Compound, System, Functional, Remark, Result
oxidation of the Si–Si bond in the silicon cluster model SiH(SiH₃)₂-SiH₃ by HO₂⁻ in aqueous solution, "3 further explicit waters, etchant at 1 mol/L, multistep oxidation", r²SCAN-D4/SMD//B3LYP-D4, this method missed its lab check, "effective activation Gibbs energy at 25 °C (maximum rise above the lowest preceding minimum, reactants included) 30.6 kJ mol⁻¹; base-10 logarithm of the per-bond Eyring rate in s⁻¹ at 25 °C and an etchant concentration of 1 mol L⁻¹ 7.4"
F⁻-induced Ge–Si bond scission in the SiGe model cluster Ge(OH)₂F-SiH₃ in water, "3 further explicit waters, etchant at 1 mol/L, an alternative to the lowest path found, associative path", ωB97M-V/C-PCM//B3LYP-D4, this method missed its lab check; ωB97M-V's barriers for Ge and SiGe are far above those from measured etch rates, "effective activation Gibbs energy at 25 °C (maximum rise above the lowest preceding minimum, reactants included) 152.2 kJ mol⁻¹"
Ge-H cleavage reaction between the HF₂⁻ anion and SiGe in aqueous media (cluster model: Ge(SiH₃)₃-H), "3 further explicit waters, etchant at 1 mol/L, direct path with no adduct", PBE0-D3(BJ)/SMD//B3LYP-D4, this method missed its lab check; ωB97M-V's barriers for Ge and SiGe are far above those from measured etch rates, "effective activation Gibbs energy at 25 °C (maximum rise above the lowest preceding minimum, reactants included) 141.8 kJ mol⁻¹; base-10 logarithm of the per-bond Eyring rate in s⁻¹ at 25 °C and an etchant concentration of 1 mol L⁻¹ -12.0"
"aqueous cleavage of the Si-C bond of Si(OH)3-CH2OH (a cluster model of a low-k film, as made or after a plasma) by water", "3 further explicit waters, in pure water, an alternative to the lowest path found, associative path", ωB97M-V/C-PCM//B3LYP-D4, this method missed its lab check, "effective activation Gibbs energy at 25 °C (maximum rise above the lowest preceding minimum, reactants included) 166.4 kJ mol⁻¹"